Simulation summary

At the dielectric-dependent range-separated hybrid r2SCAN level, (Zr_MoV_S) pair in suspended monolayer 2H-MoS2 shows a most stable charge with Fermi level in mid gap of -1 e, a highest stable charge of 1 e and a lowest stable charge of -2 e.
According to HSE, an adatom of Ti on free-standing monolayer GeS (puckered) has a most stable charge with Fermi level in mid gap of 0.00 e, a highest stable charge of 2 e and a lowest stable charge of 0.00 e.